First-principles data

With r²SCAN with HSE06 band edges, we obtain for Gd on Ti's site in rutile TiO2 (space group P42/mnm) (in the growth that favours it most, with chemical potentials relative to the elements of -8.39 eV for Gd and -7.76 eV for Ti) (remark: the guest's 4f shell is frozen; not checked against measurements) a formation energy with Fermi level at valence band top (charge +1) of 2.64 eV, a formation energy with Fermi level at valence band top (charge -1) of 3.69 eV and a formation energy with Fermi level in mid gap of 2.01 eV.

With r²SCAN with HSE06 band edges + a hydrogenic model with r²SCAN's band mass, we obtain for Nb replacing Ti (Nb_Ti) in cubic strontium titanium oxide (space group Pm-3m) (under the most favourable growth conditions for the dopant, Δμ_Nb = 0 eV and Δμ_Ti = -1.53 eV relative to the elemental phases) (remark: not checked against measurements) a formation energy with Fermi level at valence band top (charge 0) of 0.13 eV.

Calculations on Nb replacing Ga (Nb_Ga) in β-gallia (4i site, CN = 6 (O), d_avg = 2.00 Å, optimal growth limit for incorporation, with μ_Nb − μ_Nb(elemental) = -1.77 eV and μ_Ga − μ_Ga(elemental) = -0.17 eV) with r²SCAN with HSE06 band edges (remark: a lower state may be missing; not checked against measurements) yield a formation energy with Fermi level at valence band top (charge +2) of -5.58 eV, a formation energy with Fermi level at valence band top (charge +1) of -2.44 eV and a formation energy with Fermi level in mid gap of -1.38 eV.

With HSE06 hybrid DFT, we obtain for Ta in an interstitial position (Ta_i) in 4H-silicon carbide (space group P6_3mc) (Δμ_i = 0 for all elements, relative to the elemental phases) (remark: a lower state may be missing; a hybrid suits this metal reservoir poorly; not checked against measurements) a formation energy with Fermi level at valence band top (charge 0) of 10.41 eV and a formation energy with Fermi level at valence band top (charge -1) of 13.12 eV.

With r²SCAN with HSE06 band edges, we obtain for Gd replacing Si (Gd_Si) in beta-silicon nitride (under the most favourable growth conditions for the dopant, Δμ_Gd = -3.13 eV and Δμ_Si = -1.6 eV relative to the elemental phases) (remark: not converged with the cell's size; the guest's 4f shell is frozen; not checked against measurements) a formation energy with Fermi level at valence band top (charge 0) of 5.29 eV, a formation energy with Fermi level at valence band top (charge -1) of 6.70 eV and a formation energy with Fermi level in mid gap of 3.82 eV.

Calculations on vanadium (V, which isn't a vacancy) on Ca's site in CaF2 (space group Fm-3m) (in the growth that favours it most, with chemical potentials relative to the elements of 0 eV for V and -3.54 eV for Ca) with r²SCAN with HSE06 band edges (remark: the defect may not keep this charge in a larger cell; an unsure finite-size correction; not checked against measurements) yield a formation energy with Fermi level at valence band top (charge -4) of 38.06 eV.

Calculations on W on Y's site in rhombohedral YOF (space group R-3m) (in the growth that favours it most, with chemical potentials relative to the elements of 0 eV for W and -4.87 eV for Y) with r²SCAN with HSE06 band edges (remark: an unsure finite-size correction; not checked against measurements) yield a formation energy with Fermi level at valence band top (charge -4) of 27.33 eV.

Calculations on Ta replacing Ge (Ta_Ge) in rutile germanium oxide (under the most favourable growth conditions for the dopant, Δμ_Ta = -4 eV and Δμ_Ge = 0 eV relative to the elemental phases) with r²SCAN with HSE06 band edges (remark: not checked against measurements) yield a formation energy with Fermi level at valence band top (charge +1) of -1.87 eV and a formation energy with Fermi level in mid gap of 0.01 eV.

With r²SCAN with HSE06 band edges, we obtain for Pt on Ga's site in ZnInGaO4 (space group R3m) (in the growth that favours it most, with chemical potentials relative to the elements of 0 eV for Pt and -3.53 eV for Ga) (remark: not converged with the cell's size; not checked against measurements) a formation energy with Fermi level at valence band top (charge +2) of 0.61 eV.

With r²SCAN+rVV10 with HSE06 band edges, we obtain for Bi replacing Te (Bi_Te) in rhombohedral germanium monotelluride (under the most favourable growth conditions for the dopant, Δμ_Bi = -0.68 eV and Δμ_Te = -0.08 eV relative to the elemental phases) (remark: not checked against measurements) a formation energy with Fermi level at valence band top (charge -1) of 1.61 eV and a formation energy with Fermi level in mid gap of 1.25 eV.

With r²SCAN with HSE06 band edges, we obtain for Ru replacing Zr (Ru_Zr) in orthorhombic zirconium oxide (space group Pca2_1) (under the most favourable growth conditions for the dopant, Δμ_Ru = 0 eV and Δμ_Zr = -7.6 eV relative to the elemental phases) (remark: not checked against measurements) a formation energy with Fermi level at valence band top (charge +3) of -2.23 eV, a formation energy with Fermi level at valence band top (charge +2) of -1.72 eV, a formation energy with Fermi level at valence band top (charge +1) of -0.75 eV, a formation energy with Fermi level at valence band top (charge 0) of 1.46 eV, a formation energy with Fermi level at valence band top (charge -1) of 4.32 eV and a formation energy with Fermi level at valence band top (charge -2) of 8.08 eV.

Calculations on Zn replacing Al (Zn_Al) in zinc-blende aluminum arsenide (under the most favourable growth conditions for the dopant, Δμ_Zn = -0.22 eV and Δμ_Al = -1.03 eV relative to the elemental phases) with r²SCAN with HSE06 band edges (remark: not checked against measurements) yield a formation energy with Fermi level at valence band top (charge 0) of 0.77 eV, a formation energy with Fermi level at valence band top (charge -1) of 1.13 eV and a formation energy with Fermi level in mid gap of 0.08 eV.